gaseous AlC6H20PSi2 in the saturated vapor over solid Al3(C6H18PSi2)3H6 (C6H18PSi2 has SMILES C[Si](C)(C)[P-][Si](C)(C)C), molecular crystal, space group P63 by rev-vdW-DF2 (remark: this method missed its lab check on differences between like compounds; melting and decomposition are ignored; this method overstates metal-organics' vapor pressures, on average over tenfold; this functional's sublimation energies depend on the pseudopotentials) => mole fraction in the saturated vapor at a total pressure of 1 Torr 0.0017
gaseous Zr2(C8H13O3)2(OiPr)6 in the saturated vapor over solid Zr2(C8H13O3)2(OiPr)6 (C8H13O3 has SMILES CC([O-])=CC(=O)OC(C)(C)C), 2 formula units per primitive cell of the P-1 molecular crystal by PBE0-D4//rev-vdW-DF2 (remark: the same calculation in rev-vdW-DF2 missed its lab check on differences between like compounds; melting and decomposition are ignored; this method overstates metal-organics' vapor pressures, on average over tenfold; a very soft mode may overstate the entropy and pressure) => mole fraction in the saturated vapor at a total pressure of 1 Torr 0.49
gaseous Ga2(C4H11OSi)2(CH2SiMe3)4 in the saturated vapor over solid Ga2(C4H11OSi)2(CH2SiMe3)4 (C4H11OSi has SMILES C[Si](C)(C)C[O-], CH2SiMe3 has SMILES C[Si](C)(C)[CH2-]), molecular crystal, space group P-1, 2 formula units per primitive cell by r2SCAN+rVV10//rev-vdW-DF2 (remark: the same calculation in rev-vdW-DF2 missed its lab check on differences between like compounds; melting and decomposition are ignored) => mole fraction in the saturated vapor at a total pressure of 1 Torr 1
gaseous LiC10H28NOSi2 in the saturated vapor over solid Li2(hmds)2(C4H10O)2 (C4H10O has SMILES CCOCC), 2 formula units per primitive cell of the P-4n2 molecular crystal by rev-vdW-DF2 (remark: this method missed its lab check on differences between like compounds; melting and decomposition are ignored; this method overstates metal-organics' vapor pressures, on average over tenfold; a very soft mode may overstate the entropy and pressure; this functional's sublimation energies depend on the pseudopotentials) => mole fraction in the saturated vapor at a total pressure of 1 Torr 0.88